First-principles data

Formula	Symmetry	Case	Method	Remark	Ordinary weak-field Hall coefficient at 295 K (negative if electron-like) (field along a) [×10⁻¹⁰ m³/C]	Ordinary weak-field Hall coefficient at 295 K (negative if electron-like) (field along b) [×10⁻¹⁰ m³/C]	Ordinary weak-field Hall coefficient at 295 K (negative if electron-like) (field along c) [×10⁻¹⁰ m³/C]	Ordinary weak-field Hall coefficient at 295 K (negative if electron-like) (averaged over directions) [×10⁻¹⁰ m³/C]
La4Al5Br2	Cmmm	r2SCAN structure, axes c < a < b	LAK + Boltzmann transport with a constant mean free path	the same calculation in r2SCAN missed its lab check; so anisotropic that a polycrystal's value can lie far from the mean	-11.5	-7.80	-12.6	-10.6